crystal  symmetry  functional  conduction-band effective mass [m_e]
Pb$_3$CdS$_2$Se$_2$  R$\bar{3}$m  r²SCAN  0.26